First-principles data

* Sr4As2O (I4/mmm, tetragonal): r²SCAN + SOC a-axis electrical conductivity per relaxation time σ/τ of the undoped material at 900 K 0.00093 ×10¹⁸ per Ω m s, σ_c/τ (undoped, 900 K) 0.00028 ×10¹⁸ per Ω m s